Cs2RbIr3S6 (#8) was studied in PET-MAD-S 1.6 (machine-learned potential), where its mean atomic volume equals 22 Å³ per atom.
Within HSE06, Mg2ZrTiO6 (#12) is found to have a calculated band gap of 3.8 eV.
cassiterite (SnO2) (+3.6% biaxial (110) strain at constant perpendicular cell length) was studied in GLLB-SC, where its calculated direct band gap equals 2.100 eV. When unstrained SnO2 (P42/mnm) is measured, the band gap is 3.5 eV (approximate).
HfZrSe2Te2 (#187) was studied in rVV10, where its Hill shear modulus equals 11.91 GPa, its VRH-averaged elastic modulus E equals 32.04 GPa, its C11 equals 82.23 GPa, its C12 equals 34.65 GPa, its C13 equals 15.05 GPa and its C33 equals 41.53 GPa.
Ca2RuPtO6 (#12) was studied in r2SCAN, where its ΔE_f equals -2.0 eV/atom.
La2Ag2SiSn (P3m1) was studied in PET-OMat-S (machine-learned potential), where its bulk modulus B equals 64 GPa.
Within SevenNet-l3i5 (machine-learned potential), LiRuSb2O6 (#146) (remark: doubtful: it relaxed to a cell whose proportions differ from the given one's by over 8%; without LO-TO splitting) is found to have a highest optical phonon frequency at Γ of 548 cm-1.
ZnHgSi2O6 (R3) was studied in SevenNet-l3i5+D3(BJ) (machine-learned potential), where its C44 equals 62.32 GPa, its ν_H equals 0.325, its v_L (polycrystal) equals 6.967 km/s, its isotropic aggregate V_S equals 3.546 km/s and its Debye characteristic temperature from elastic data equals 565.3 K.